DFT results

According to PBEsol+DMFT, Fe5Pb (P2/m) has a highest long-lived on-site d-electron moment in the paramagnetic (PM) phase of 2.336 μ_B and a largest unscreened (instantaneous) d-shell local moment of 2.597 μ_B. According to DFT-LDA, the (11-20) surface of In5As2Sb3 (R-3m) (4.1 Å film) has a D(E) averaged from about 0.2 eV below to about 0.2 eV above EF of 0.289 states/eV per atom.